Simulation summary

## InGaN2 (P3m1), neutral N vacancy (site 3 of 6), 36-atom cell, from the pure elements
PET-OMat-S (machine-learned potential) results
E_form: 0.75 eV

## GeSi3Ti4 (Fmmm, orthorhombic), point defect V(Ge) (q = 0), 32-atom cell
LAK results
D(E) averaged from about 0.4 eV below to about 0.4 eV above EF: 0.630 states/eV per atom